Na3CrH6 (sodium chromium hydride) in C2/m; HSEsol (remark: doubtful); hole mass (harmonic mean over directions) 1.406 m_e
rhombohedral S in R-3, +2.25% biaxial strain in the (0001) plane, other dimensions held; LDA; hole mass (harmonic mean over directions) 1.981 m_e; energy relative to the unstrained cell 3.513 meV/atom; mean in-plane stress, positive in tension 1.230 GPa
ordered NaO4I0.5Br0.5 in I-4m2; PBEsol; hole mass (harmonic mean over directions) 3.035 m_e
manganese carbodiimide in P6_3/mmc; HSE06 (remark: not the ground state); hole mass (harmonic mean over directions) 0.861 m_e; shear modulus (Hill average) 31.17 GPa; Young's modulus (Hill average) 84.87 GPa; elastic constant C11 133.6 GPa; elastic constant C12 55.32 GPa; elastic constant C13 73.85 GPa
PdSBr in C2/m; rev-vdW-DF2 (remark: doubtful); hole mass (harmonic mean over directions) 1.271 m_e
C20H17ClN2O4 in P1; LDA (remark: doubtful); hole mass (harmonic mean over directions) 4.730 m_e
krypton in P6_3/mmc, at 1.5 GPa; r²SCAN+D3(BJ); hole mass (harmonic mean over directions) 1.572 m_e
InCuSiTe4 in I-4; r2SCAN; hole mass (harmonic mean over directions) 0.281 m_e; shear modulus (Hill average) 17.56 GPa; Young's modulus (Hill average) 44.48 GPa; elastic constant C11 49.49 GPa; elastic constant C12 16.59 GPa
SrPb5Se6 in C2/m; MGGAC; hole mass (harmonic mean over directions) 0.296 m_e
C2H18CdN2O12S2 in P-1, at 1 GPa; r²SCAN+D3(BJ) (remark: doubtful); hole mass (harmonic mean over directions) 3.837 m_e
CsNa2BiSe4 (cesium sodium bismuth selenide) in I-42m; HSE06 (remark: doubtful); hole mass (harmonic mean over directions) 4.628 m_e
KLiNb2S6 in R3; GLLB-SC; hole mass (harmonic mean over directions) 0.826 m_e
fcc argon in Fm-3m; LDA+SOC (remark: doubtful: the result may owe much to the strain of another method's geometry); hole mass (harmonic mean over directions) 3.444 m_e
CdAg3KC6N6 in P312, +1.5% equibiaxial strain in (0001), other strain components zero; r2SCAN; hole mass (harmonic mean over directions) 0.964 m_e; energy relative to the unstrained cell 0.508 meV/atom; mean in-plane stress, positive in tension 0.531 GPa
BeGa2Te4 (beryllium gallium telluride) in I-4, (001) in-plane biaxial strain of -1%; r2SCAN; hole mass (harmonic mean over directions) 0.262 m_e; energy relative to the unstrained cell 1.385 meV/atom; mean in-plane stress, positive in tension -0.733 GPa
Ga4BP5 in R3m; PBEsol; hole mass (harmonic mean over directions) 0.224 m_e
delafossite copper indium oxide in R-3m, shear strain of +1.12% between the [0001] and [11-20] directions; HSE06 (remark: doubtful); hole mass (harmonic mean over directions) 2.367 m_e
C8H18N2O4 in C2/m, at 1 GPa; mTASK (remark: doubtful); hole mass (harmonic mean over directions) 4.043 m_e
CsB3S5 in P1, under uniaxial strain of +3% in the [100] direction, other dimensions fixed; PBEsol; hole mass (harmonic mean over directions) 2.016 m_e; energy relative to the unstrained cell 3.577 meV/atom; uniaxial stress, positive in tension 1.711 GPa
Al2TeSe2 in P1, on the lattice of Ga2TeSe2; r2SCAN (remark: doubtful); hole mass (harmonic mean over directions) 0.626 m_e
C6Cl2N2S4 in P2_1/c, at 6 GPa; r²SCAN+D3(BJ) (remark: doubtful); hole mass (harmonic mean over directions) 1.176 m_e
Sr3Ge2O7 in I4/mmm, uniaxial strain ε = +3% along [110]; TASK; hole mass (harmonic mean over directions) 1.537 m_e
ordered Sc0.25Al0.75N in R3m, (11-20) in-plane biaxial strain of -2.25%; PBEsol (remark: doubtful); hole mass (harmonic mean over directions) 1.074 m_e
potassium lutetium sulfide in R-3m; LDA; hole mass (harmonic mean over directions) 0.461 m_e
W3S2Se4 in P3m1, under uniaxial strain of +1.5% in the [11-20] direction, other dimensions fixed; r²SCAN+rVV10; hole mass (harmonic mean over directions) 0.850 m_e; energy relative to the unstrained cell 2.863 meV/atom; uniaxial stress, positive in tension 2.905 GPa
copper(I) dicyanamide in Cmcm, uniaxial strain ε = -1% along [001]; rev-vdW-DF2 (remark: doubtful); hole mass (harmonic mean over directions) 1.023 m_e
gallium arsenate in C2/m; PBEsol (remark: doubtful); hole mass (harmonic mean over directions) 5.244 m_e
MgZn7O8 in Cm, +1.6% biaxial strain in the (100) plane; mBJ; hole mass (harmonic mean over directions) 1.226 m_e
β-cristobalite silica in I-42d, (100) in-plane biaxial strain of -2.4%; r2SCAN (remark: doubtful: two programs disagree under PBEsol); hole mass (harmonic mean over directions) 4.330 m_e
fergusonite YNbO4 in C2/c; LDA; hole mass (harmonic mean over directions) 1.711 m_e
Pb2CdZnO2S2 in P3m1; LDA (remark: doubtful); hole mass (harmonic mean over directions) 1.164 m_e
CoSb2-type iridium pernitride, uniaxial strain ε = -1% along [010]; MS1; hole mass (harmonic mean over directions) 0.408 m_e